At the hybrid DFT (HSE06) level, interstitial H in diamond-cubic Ge in Fd-3m (at the measured lattice, charge 0, spin 1/2, about D3d symmetry, nucleus: Ge with 4 Ge at 2.43 to 2.45 Å, 3.71 Å from the atom with the most spin, mean of 6 alike) (remark: this charge is never the stable one; probably depends on the cell's size; the isotropic part lacks core polarization) shows a ⁷³Ge principal hyperfine coupling constant of smallest magnitude of -12.4 MHz, an intermediate-magnitude principal value of the ⁷³Ge hyperfine tensor of -13.0 MHz and a largest-magnitude principal value of the ⁷³Ge hyperfine tensor of -13.5 MHz.